Simulation summary

[r²SCAN+rVV10 with independent particles and HSE06's gap, at long wavelengths] Cu3Na3S2Se (Cmcm): long-wavelength birefringence in the independent-particle approximation = 0.476, zero-frequency IPA refractive index n(0) = 2.46
[r²SCAN with independent particles and HSE06's gap, at long wavelengths] cuprous phosphate (P-3m1): long-wavelength birefringence in the independent-particle approximation = 0.012, zero-frequency IPA refractive index n(0) = 2.11
[r²SCAN+U with independent particles and r²SCAN+U's gap, at long wavelengths] FeVO3 (R32): long-wavelength birefringence in the independent-particle approximation = 0.047, zero-frequency IPA refractive index n(0) = 3.19
[r²SCAN with independent particles and HSE06's gap, at long wavelengths] K8ZnTe2Se4 (I-4): long-wavelength birefringence in the independent-particle approximation = 0.835, zero-frequency IPA refractive index n(0) = 2.38